Simulation summary

amorphous SiO2 with 4.1 OH per nm², reaction O-H* + Ru(dmbd)(CO)3 → O-Ru(CO)3(dmbd·H)* (Ru(dmbd)(CO)3 = tricarbonyl(2,3-dimethylbutadiene)ruthenium) at a full inhibitor layer of acetic acid (bound by AcOH + OH* → C2H3O2* + H2O; 3.4 per nm²), 1.45 nm² cell
functional: rev-vdW-DF2//r²SCAN+rVV10
remark: not checked against measurements; one patch of a glass that a learned potential made; the slab has a lower form
TS energy relative to separated reactants: 2.19 eV
reaction barrier from the adsorbed state: 2.83 eV
final-state energy with products adsorbed, relative to reactants at infinite separation: 0.43 eV

bare Ru(0001), reaction HfI4 → HfI3* + I* at a full inhibitor layer of 3-hexyne (bound by hexyne → C6H9* + ½ H2; 3.2 per nm²), less one molecule per cell,, 1.57 nm² cell
functional: rev-vdW-DF2//r²SCAN+rVV10
remark: not checked against measurements; from a constrained structure, not a true saddle; the inhibitors move aside, over an unknown barrier; the top may be a constrained point on the way into the layer
TS energy relative to separated reactants: 0.00 eV
ΔE_TS = E_TS(with inhibitor) − E_TS(without inhibitor), best site on each surface: 4.93 eV

amorphous Si3N4 with 4.3 NH2 and 4.3 NH per nm², reaction [C11H19O2]* + RuO4 → [C11H19O2]O2RuO2* at a full inhibitor layer of 2,2,6,6-tetramethyl-3,5-heptanedione (enol) (bound by Hthd + NH2* → C11H19O2* + NH3; 1.7 per nm²), less one molecule per cell,, 1.16 nm² cell
functional: HSE06-D3(BJ)//r²SCAN+rVV10
remark: not checked against measurements; its edge-sharing tetrahedra may be unusually reactive; one patch of a glass that a learned potential made; the reference layer relaxed to a lower form; the slab has a lower form
TS energy relative to separated reactants: -0.30 eV
reaction barrier from the adsorbed state: 0.42 eV
final-state energy with products adsorbed, relative to reactants at infinite separation: -2.17 eV

amorphous Al2O3 with 7.2 OH per nm², reaction Mo(CO)6 → Mo(CO)5* + CO at a full inhibitor layer of butyl(dimethylamino)dimethylsilane (bound by SiMe2(nBu)(NMe2) + H* → SiC6H15* + C2H7N; 2.7 per nm²), 1.11 nm² cell
functional: optB88-vdW//r²SCAN+rVV10
remark: not checked against measurements; from a constrained structure, not a true saddle; one patch of a glass that a learned potential made; the slab has a lower form
TS energy relative to separated reactants: 5.14 eV
reaction barrier from the adsorbed state: 5.79 eV

bare W(110), reaction [C2H3O2]* + MoF6 → F* + [C2H3O2]MoF5* at a full inhibitor layer of acetic acid (bound by AcOH → C2H3O2* + ½ H2; 7.4 per nm²), 1.48 nm² cell
functional: r²SCAN+rVV10
remark: not checked against measurements
TS energy relative to separated reactants: 1.45 eV
final-state energy with products adsorbed, relative to reactants at infinite separation: -0.88 eV